DFT results

Ir3CuAl4 in P4/mmm; MACE-MPA-0 (machine-learned potential); stiffness matrix element C44 117.1 GPa; Poisson's ratio (Hill) 0.317; longitudinal acoustic velocity (polycrystalline average) 5.494 km s⁻¹; polycrystalline shear wave velocity 2.843 km s⁻¹; Debye temperature derived from elastic moduli 398.1 K
γ-InSe in R3m, Li atom occupying a Se lattice site (site 1 of 2), 1 in 14; LDA (remark: doubtful: it includes the strain energy of another functional's geometry); ΔE_sub 1.15 eV
tetragonal Pt8Ru in I4/mmm; PBEsol; incompressibility 294 GPa
monoclinic AlPd8Fe2 (100) surface in C2/m, 19.8 Å film; HSE06; workfunction 4.29 eV
orthorhombic PtGeTe (010) surface in Pca2_1, 18.9 Å film; HSE06; ionisation energy 5.23 eV
MgNi5, (010) film, about 11 Å thick; HSE06 (remark: doubtful); workfunction 3.96 eV
tetragonal In2CdAlAg4La2 in P4mm; WC; theoretical band gap 0.00 eV
trigonal Al6OsReU4 (10-10) surface in P-3m1, 13.6 Å film; PBEsol; specific surface energy 1.50 J/m^2
tetragonal Pd2Ca4N (100) surface in I4/mmm, 11.7 Å film; vdW-DF2 (remark: doubtful: the k-mesh, or the interpolation on it, may be too coarse); DOS within ~0.2 eV of EF 0.439 states/eV per atom
orthorhombic Ta3HfSi2 in Fmm2, neutral Hf-on-Ta antisite defect (next to 4 Hf, 4 Si and 7 Ta), 36-atom cell, from the pure elements; LDA (remark: doubtful: it includes the strain energy of another functional's geometry); formation energy -0.48 eV
orthorhombic IrCuGeS4 in Imma, Al atom occupying a Ge lattice site, 1 in 4; MACE-MPA-0 (machine-learned potential); ΔE_sub -1.79 eV
monoclinic TiZrTe4 in P2/m, Ni atom occupying a Ti lattice site, 1 in 4; r2SCAN+rVV10; DOS within ~0.4 eV of EF 0.452 states/eV per atom